Computed values

Task: estimate the PBE0 result for N substituting for C (site 6 of 7) in Ti2Si5C7 (space group R3m) (3.57% N).
Answer: theoretical widest gap near the Fermi level 1.264 eV and largest spin moment on one atom 0.153 μB

Task: estimate the LMBJ result for monoclinic ordered CdSe0.2S0.4Te0.4 (space group #8).
Answer: electron effective mass 0.18 electron masses

Task: estimate the r²SCAN+SOC result for a (010)-oriented surface of orthorhombic RuUB4 (space group #65) (14.0 Å thick).
Answer: density of states within about 0.2 eV of the Fermi level 0.961 states/eV per atom

Q: What does EAM (force field) give for W2Co3CuNi2 (space group C2)?
A: The highest zone-centre vibration of the computed cell is 350.9 cm⁻¹ and the energy of mixing from W2Co3Ni3 and W2Co3Cu3 in the R32 structure is -1.029 meV/atom.

Task: estimate the SevenNet-l3i5 (machine-learned potential) result for rhombohedral RuKO3 (space group #166).
Answer: formation energy -1.1 eV per atom

Q: What does r²SCAN+SOC give for gold on the silver site in tetragonal AgPd2W (space group #123) (doped with 25% gold)?
A: The density of states within about 0.4 eV of the Fermi level is 0.533 states/eV per atom.

Q: What does r²SCAN give for a (100)-oriented surface of orthorhombic Gd2B3C2 (space group #65) (8.5 Å thick)?
A: The magnetic moment is 2.1 μB per atom.

Task: estimate the GGA-PBEsol result for monoclinic Sc3SiSe2 (space group #15).
Answer: volume 20 Å³ per atom

Q: What does HSE give for BaAlSnH (space group P3m1)?
A: The electron effective mass is 0.33 electron masses.

Task: estimate the r²SCAN result for rhombohedral ordered Ga0.8Al0.2P (space group #160).
Answer: volume 20 Å³ per atom

Q: What does HISS give for a (11-20)-oriented film of PtCo3Rh (thickness of about 8 Å, with substitution of the outermost Rh by Cu)?
A: The work function is 4.3 eV.

Q: What does PET-MAD-S 1.6 (machine-learned potential) give for orthorhombic Cu5Rh (space group #65)?
A: The lowest optical phonon at the zone centre (negative if imaginary) is 138.7 cm⁻¹.

Task: estimate the r²SCAN result for a (11-20)-oriented surface of trigonal WTa2 (space group #164) (9.1 Å thick).
Answer: work function 4.8 eV

Q: What does GGA-PBEsol give for arsenic on the germanium site (site 6 of 6) in monoclinic SnSi6CGe6 (space group #8) (1/18 substitution)?
A: The substitution energy is -0.1 eV.

Task: estimate the r²SCAN result for Zn substituting for Fe (site 1 of 4) in Fe9CoPt2 (space group P4/mmm) (1 in 18).
Answer: substitution energy 0.1 eV

Task: estimate the TM result for Bi substituting for Pb in MgPbF6 (space group R-3) (1 in 4).
Answer: theoretical widest gap near the Fermi level 3.783 eV and theoretical gap between filled and empty levels 0.358 eV

Task: estimate the r²SCAN+D3(BJ) result for a two-dimensional structure of monoclinic PtVSSe3 (space group #8) (1 ML) (remark: doubtful).
Answer: ionization energy 5.6 eV

Q: What does r²SCAN+D3(BJ)-ATM give for zinc on the indium site (site 2 of 5) in triclinic Al2In5P7 (space group #1) (1/10 substitution)?
A: The theoretical widest gap near the Fermi level is 1.750 eV and the theoretical gap between filled and empty levels is 0.000 eV.

Q: What does HSE give for the (001) surface of SrTeO4 (space group C2/c) (6.2 Å film)?
A: The theoretical band gap is 2.9 eV.

Task: estimate the SCAN result for a neutral gallium vacancy (next to 2 As, 1 P and 1 Sb) in monoclinic Ga6PAs4Sb (space group #6) (24-atom supercell, referenced to the pure elements) (remark: doubtful: it includes the strain energy of another functional's geometry).
Answer: formation energy 2.7 eV

Task: estimate the r²SCAN+rVV10 result for Co substituting for Cu in Rh2Cu (space group P-3m1) (1 in 9).
Answer: density of states within about 0.4 eV of the Fermi level 1.166 states/eV per atom, spin polarisation near the Fermi level -2.09 % and largest spin moment on one atom 2.148 μB

Task: estimate the r²SCAN+D3(BJ) result for monoclinic PtZrSe4 (space group #12).
Answer: lattice constant a 13.97 Å, lattice constant b 3.741 Å and lattice constant c 12.46 Å

Task: estimate the rVV10 result for monoclinic Pb4O2SBr2 (space group #12).
Answer: volume 26 Å³ per atom

Task: estimate the r²SCAN result for tetragonal AgRb5O2Te (space group #123).
Answer: lattice constant a 5.657 Å and lattice constant c 9.599 Å

Q: What does HSE give for titanium on the scandium site in tetragonal Rh2ZrSc (space group #123) (1/8 substitution)?
A: The density of states within about 0.4 eV of the Fermi level is 0.588 states/eV per atom.

Q: What does MS-PBEl give for orthorhombic Bi2MgBa2 (space group #36)?
A: The hole mass (harmonic mean over directions) is 0.213 m_e.

Q: What does HSE give for Sn2OF5 (space group C2/m)?
A: The theoretical widest gap near the Fermi level is 3.536 eV and the theoretical gap between filled and empty levels is 3.536 eV.

Q: What does HISS give for tetragonal Al15Ti16Ge (space group #139)?
A: The density of states within about 0.4 eV of the Fermi level is 0.497 states/eV per atom.

Task: estimate the GGA-PBEsol result for a neutral oxygen vacancy (site 1 of 2) in trigonal Ti3Sr2BaO9 (space group #164) (30-atom supercell, referenced to the pure elements).
Answer: formation energy 5.3 eV

Q: What does PET-OMat-S (machine-learned potential) give for tetragonal In2ZnS4 (space group #111)?
A: The bulk modulus is 41 GPa.

Q: What does GGA-PBEsol give for N substituting for O (5-fold site) in Ba3NiGe2O8 (space group P-3m1) (1 in 16)?
A: The lattice constant a is 5.665 Å, the lattice constant c is 7.323 Å, the mean distance from the doped site to its nearest neighbour is 1.849 Å and the change in volume per atom is 0.479 %.

Q: What does r²SCAN+D4 give for barium on the potassium site (site 1 of 2) in rhombohedral BiK2RbI6 (space group #146) (1/8 substitution)?
A: The net spin moment of the cell is 1 μB and the largest spin moment on one atom is 0.169 μB.